Simulation summary

## amorphous InGaZnO4 quenched at 270 K/ps, O atom (bonded to 1 In, 1 Ga and 1 Zn; 3.44 Å from the defect) at an O vacancy (charge +2; the missing O was bonded to 1 In, 2 Ga and 1 Zn; nearest metals Ga at 2.1 Å, In at 2.2 Å, Ga at 2.3 Å, Zn at 2.4 Å and Ga at 3.6 Å)
LAK on r2SCAN geometries results
remark: such values missed their lab check; a learned potential made the glass
¹⁷O C_Q: 4.61 MHz

## dissociation of MoFCl3 into MoCl3 and F in the gas phase
r2SCAN-D4//ωB97X-D3(BJ) results
remark: not checked against measurements
bond dissociation energy at 0 K: 4.87 eV

## free-standing (001) slab of tetragonal (P42/nmc) HfO2 with 2 cation layers, indexed in a 3.6 × 3.6 × 5.2 Å basis, double-sided H2O adsorption, 2 per side per 25 Å² cell
r2SCAN on r2SCAN+rVV10 geometries results
remark: the same calculation in r2SCAN+rVV10 missed its lab check; the film left that phase as it relaxed, and what it became depends on the search; the bare film was held to its symmetry
average adsorption energy E_ads per H2O molecule, referenced to the clean slab (negative if favourable): -1.267 eV

## interstitial F in amorphous In-Ga-Zn oxide (In:Ga:Zn = 10:1:1), at a site where it rests at charge -1 as a fluoride ion, with F bonded to In at 2.24 Å, Zn at 2.40 Å, In at 2.51 Å, In at 2.64 Å, Fermi level at the conduction band minimum, against ½F2
DD-PBE0 results
remark: a learned potential made the glass; not checked against measurements; one site in one model
E_form, charge state -1: -3.45 eV

## 4-layer stack of BN in Ab Ca Ac Cb stacking, stacking notation starts at the bottom, capitals mark anions
optB86b-vdW results
remark: not checked against measurements
vdW gap d_vdW between layers 1 and 2 from the bottom (atomic plane to atomic plane): 3.255 Å
vdW gap d_vdW between layers 2 and 3 from the bottom (atomic plane to atomic plane): 3.260 Å
vdW gap d_vdW between layers 3 and 4 from the bottom (atomic plane to atomic plane): 3.255 Å

## (0001) face of beta-Si3N4 bearing 6.0 NH2 and 6.0 NH species per square nanometre, C atom (in C9H17HfN2; bonded to 3 H and N; one of 4 alike) of the adsorbed product of the step N-H* + HfCp(NMe2)3 → N-Hf(C5H5)(NMe2)2* + HNMe2, surface coverage 0.67 nm⁻²
HSE06 ΔSCF on r2SCAN+rVV10 geometries results
remark: not checked against measurements; the product may have lower forms
shift in C 1s core-electron binding energy (CEBE) from C coordinated to 3 H and one N in an isolated HfCp(NMe2)3 molecule: -0.98 eV

## V_Ir at the fcc Ir(210) surface, surface reconstruction not considered
r2SCAN results
remark: this method missed its lab check on pure metals' adatoms; this ideal face wouldn't be stable in equilibrium
migration energy barrier in the [001] direction: 1.28 eV
migration barrier across [001]: 1.47 eV

## pristine Rh(111) surface, reaction Co(C5H5)(CO)* → Co(C5H5)* + CO* (further dissociation; following CoCp(CO)2 → Co(C5H5)(CO)* + CO*; the grafted Co is bonded to three Rh of the surface), cell cross-section 0.99 nm² parallel to the surface
rev-vdW-DF2//r2SCAN+rVV10 results
remark: not checked against measurements; its electronic state is in doubt; r2SCAN+rVV10's magnetism here may be an artefact
activation energy: 0.26 eV
reverse reaction barrier: 0.37 eV

## bare W(110), surface W atom (bonded to H and 10 W; level with the adsorbate-free surface's top heavy atom; one of 2 alike) beside reacted Ti(NMe2)4 (split into C8H23N4Ti (on W) and H (on W)), coverage 0.88 per nm²
PBEsol ΔSCF on r2SCAN+rVV10 geometries results
remark: its lab check passed, but had no case like this; other products may be lower
W 4f7/2 BE (vs. EF, one-point calibration to experiment): 31.13 eV
W 4f7/2 core-level shift with respect to the substrate line: -0.26 eV

## fluorite CaF2, interstitial As (As_{i}) diffusion, path: the lowest for long-range travel within one plane, charge -1
DD-r2SCAN results
remark: a rival form or path lies close; not checked against measurements
lowest eigenvalue of the saddle-point elastic dipole tensor relative to the orientation-averaged ground state (positive for lattice expansion): -5.5 eV
intermediate principal component of the activation elastic dipole, saddle point minus orientation-averaged ground state (positive if it expands the crystal): -0.4 eV
max. principal value of the migration dipole tensor, transition state minus orientational average of the ground state (> 0 for expansion): 9.3 eV

## gas-phase dissociative electron attachment e⁻ + SiPh(OMe)2 → SiPh(OMe)⁻ + OCH3
PBE0-D3(BJ)//ωB97X-D3(BJ) results
remark: not checked against measurements
0 K thermochemical threshold energy: 2.50 eV

## gaseous SiMe2(NHMe), name: dimethyl(methylamido)silicon
binary-encounter-Bethe (BEB) theory on Hartree-Fock orbitals with an ωB97M-V threshold results
remark: not checked against measurements
total ionization cross section at an incident electron energy of 50 eV: 13.9 Å²
total ionization cross section at an incident electron energy of 70 eV: 14.6 Å²
total ionization cross section at an incident electron energy of 100 eV: 14.0 Å²
total ionization cross section at an incident electron energy of 200 eV: 10.9 Å²
total ionization cross section at an incident electron energy of 500 eV: 6.31 Å²
total ionization cross section at an incident electron energy of 1000 eV: 3.80 Å²